formula; space group; system; method; result
CrV5W2; I4/mmm; Cu dopant on a Cr site (Cu_Cr), site fraction 1/4; HSE06; DOS near E_F (about ±0.4 eV) 0.777 states/eV per atom
CoCu5Ni2; Pm; neutral antisite Ni on the Cu sublattice (NiCu) (next to 11 Cu and 1 Ni), supercell size: 32 atoms; HSE06; "DOS near E_F (about ±0.4 eV) 0.252 states/eV per atom; spin polarization near the Fermi level -15.41 %; net spin magnetization integrated over the cell 15.46 μ_B; largest on-site spin moment 2.210 μ_B"